DFT results

cubic gallium phosphide (GaP) (space group F-43m, no. 216), 90-degree Shockley partial, Burgers vector 1/6⟨112⟩, line along ⟨110⟩, glide plane (111), core structure: glide set, with the single-period reconstruction, dipole array with cores 19 Å apart
functional: HSE06 on r2SCAN geometries
remark: this method missed its lab check; the cell has little or no gap, so it may not be converged
highest filled level above the bulk valence band (over both cores, with a bulk gap of 2.23 eV): 0.65 eV
lowest empty level above the bulk valence band (over both cores, with a bulk gap of 2.23 eV): 1.10 eV